crystal; space group; functional; result
Sc₃TaFe₈; P3m1; r2SCAN; electronic DOS at the Fermi energy 0.31 per eV per atom
TiPt₂Zn; I4/mmm; r2SCAN; calculated electronic band gap E_g with SOC included 0.00 eV